DFT results

With harmonic transition-state theory on RPBE//rev-vdW-DF2, we obtain for the SiH2I2* → SiH2I* + I* step on Si-terminated t-MoSi2(112) at a (CH3)3CN precoverage of 2.4 nm⁻² (supercell area of 1.65 nm²) a log10 of the reverse reaction rate per site in s⁻¹ at unit coverages and 300 °C of 1.7.

Calculations on the band of the O-H stretch of weakly hydrogen-bonded OH bonded to Si (mixed with the O-H stretch of hydrogen-bonded OH bonded to Hf; one mode per cell) at the reacting site after the step O-HfBr3* + H2O → O-HfBr2(OH)* + HBr (earlier: HfBr4 binds at O-H and loses Br as HBr) on (101) surface of α-cristobalite SiO2 with 4.9 Q³ silanols/nm² (1.6 nm² surface cell) with rev-vdW-DF2 (remark: not checked against measurements; the product may have lower forms) yield an IR intensity per cell with the field normal to the surface of 110 km/mol.

With r²SCAN+rVV10, we obtain for the band of the antisymmetric C-H stretch of CH3 bonded to N (the higher in wavenumber of 2 such; 3 modes per cell) at the reacting site after the step S-H* + Hf(NMe2)4 → S-Hf(NMe2)3* + HNMe2 on SH/H-terminated Ge(100)-(2×1) (one of each per dimer, all SH on the same side of the dimer row) (1.3 nm² surface cell) (remark: the product may have lower forms) an average length of the stretching bonds of 1.093 Å and a Cartesian interatomic force constant along the bond of 29.7 eV/Å².

With r²SCAN+rVV10 on rev-vdW-DF2 geometries, we obtain for an ordered monolayer of the phosphonic acid C11H25O4P (R-PO(OH)2 → RPO3H* + ½ H2, R = 11-hydroxyundecyl) on bare TiN(100) (4.48 molecules per nm², 2 per cell) (remark: this kind of calculation missed its lab check; such changes were mostly too negative) a change in work function after coating (Δφ) of 1.02 eV.

With rev-vdW-DF2, we obtain for an ordered monolayer of the alkyne C12H5F17 (R-C≡CH → RCC* + ½ H2, R = 1H,1H,2H,2H-perfluorodecyl) on bare Ir(111) (3.14 molecules per nm², 2 per cell) (remark: not checked against measurements) a φ (uncoated substrate) of 5.79 eV.

Calculations on an In atom (with a share of the trapped electrons; neighbours O at 2.09, 2.13, 2.17 and 2.32 Å; nearest metal Ga at 2.59 Å; 1.65 Å from the defect) at an O vacancy (charge 0; the missing O was bonded to 3 In and 1 Ga; nearest metals In at 1.7 Å, Ga at 2.1 Å, In at 2.3 Å, In at 2.4 Å and Ga at 3.0 Å) in amorphous indium-gallium oxide (1:2 In:Ga) with HSE06 ΔSCF on r²SCAN geometries (remark: not checked against measurements; a learned potential made the glass) yield a ΔBE(In 3d) relative to the In mean in the defect-free film of -0.39 eV.

With r²SCAN+rVV10, we obtain for the band of the Hf-O stretch of OH bonded to Al and Hf (one mode per cell) at the reacting site after the step O-H* + AlMe3 → O-AlMe2* + CH4 on OH-covered monoclinic HfO2(-111) (2.3 terminal OH nm⁻², 2.3 bridging OH nm⁻²) (1.3 nm² surface cell) (remark: the product may have lower forms; less sure, as it couples to atoms that were held) a relative contribution of the named vibration to the band of 77 %.

Calculations on an As vacancy near the interface of HfO2 on GaAs(110) (3.1 Å into the GaAs from interface 1, the upper (110) face of GaAs against HfO2, at a site bonded to 4 Ga) with HSE06 (remark: one site in one model; the defect moves or rebonds away from this site; not converged with the cell's size; this method missed its lab check; includes rebonding) yield a mass-weighted distortion ΔQ (-1/-3) of 23.5 amu^½ Å.

Calculations on GaSb (F-43m) with Sn on 1.56% of the Ga sites (2.7×10²⁰ cm⁻³) (periodic array of neutral dopants, at the undoped r2SCAN+rVV10 lattice, no spin-orbit coupling) with TASK on r²SCAN geometries (remark: the same calculation in HSE06 missed its lab check; the sampled k-points may miss some valleys) yield an optical bandgap increase of the undoped host with as many excess electrons in a homogeneous neutralizing background of 0.459 eV, an optical mass of the pristine host at the same free-electron density with compensating jellium of 0.159 m_0 and an unscreened plasma energy Ep of the undoped host with an equal conduction-electron density on a uniform positive background of 1.54 eV.

Calculations on randomly distributed Nb vacancies in triniobium aluminide (space group Pm-3n, #223) (6.2 defects per 100 lattice sites, i.e. 8% of the Nb sublattice, static lattice, directionally averaged) with LDA + Kubo-Greenwood on PBEsol geometries yield a ρ0 of 77.8 μΩ-cm and a residual electrical resistivity normalized by defect concentration of 12 μΩ cm per % of sites.

With r2SCAN, we obtain for phosphorus in place of an nickel atom in amorphous Ni50Ta50 (site average) (remark: a learned potential made the glass) a QB(P) of -1.19 e, a volume assigned to phosphorus by Bader partitioning of the charge density of 15.4 Å³, a magnetic moment on P of 0 μB and a nearest-neighbor distance of P of 2.25 Å.

With HISS, we obtain for a Si dangling bond (backed by three Si, a centre of the Pb family) with added Br near the interface of Si(001)/Si4O5N2 system (0.9 angstroms inside the silicon from interface 1) (remark: one site in one model; the site was built around H, so may be tight; a lower structure may be missing; not checked against measurements) an energy of passivation with Br2 molecules as the source or sink of atoms (EF midway between the Si VBM and CBM, negative if exothermic) of 0.13 eV and an energy change on passivation by HBr, giving off 1/2 H2, with the Fermi level at the centre of the silicon band gap (negative if energy is released) of 0.69 eV.